Simulation summary

Crystal & Space group & System & Theory & Remark & Result \\
\hline
Sm3FeAlS7 & P63, hexagonal & - & PBE & - & E_f -1.86 eV per atom \\
LaFe5Sn & P63/mmc, hexagonal & - & PBE & - & E_f -0.04 eV per atom \\
Ni5Al3 & Cmmm, orthorhombic & -2% equibiaxial strain in (001) & PBE & doubtful: the k-mesh, or the interpolation on it, may be too coarse & N(E) within ~0.2 eV of E_F 0.484 states/eV per atom \\
Zr3NbC4 & Pm-3m, cubic & - & LDA & doubtful: it includes the strain energy of another functional's geometry & E_f -0.87 eV per atom \\
Y2CdSe4 & Fd-3m, cubic & at the lattice parameters of Y2ZnSe4 & PBE & - & calculated direct band gap 0.513 eV \\
Ge3CO8 & Cmmm, orthorhombic & - & HSE06@PBE & - & calculated direct band gap 2.591 eV \\
NbGeSb & P4/nmm, tetragonal & uniaxially strained by -1.5% along [110] & SevenNet-0 (machine-learned potential) & - & cell volume per atom 19.3 A^3/atom \\
Ta2PdS6 & - & two-dimensional crystal, biaxially strained in plane by +0.5% & PBE & - & N(E) within ~0.2 eV of E_F 0.115 states/eV per atom; energy difference ΔE with respect to the unstrained lattice 0.550 meV atom⁻¹; mean normal membrane stress (tension positive) 0.592 N/m \\
BAlAsSb & Pmm2 & - & r²SCAN & - & N(E) within ~0.2 eV of E_F 0.040 states/eV per atom \\
rock-salt GeSe & Fm-3m, cubic & +3% equibiaxial strain in (001) & AM05 & - & energy difference ΔE with respect to the unstrained lattice 20.24 meV atom⁻¹; direction-averaged in-plane stress σ_ip (positive for tension) 4.659 GPa \\
SrCr2SnO6 & Amm2, orthorhombic & - & PBE+U & - & E_f -2.23 eV per atom \\
InGaAsP & Pmm2, orthorhombic & - & PBE & - & lowest optical-branch frequency at the BZ center (negative for an imaginary mode) 67.32 cm⁻¹ \\
HoOs2Sn2 & I4/mmm, tetragonal & - & PBE & - & net magnetization 0.71 μB per atom \\
PtAl & P-6m2, hexagonal & - & PBE & - & lowest optical-branch frequency at the BZ center (negative for an imaginary mode) 193.7 cm⁻¹ \\
CdCuZnTe3 & Imm2, orthorhombic & +1% [010] uniaxial strain, lateral dimensions fixed & PBE & - & N(E) within ~0.2 eV of E_F 0.510 states/eV per atom \\
HfZrRe2Si2 & P-62m & - & PBE & - & E_f -0.78 eV per atom \\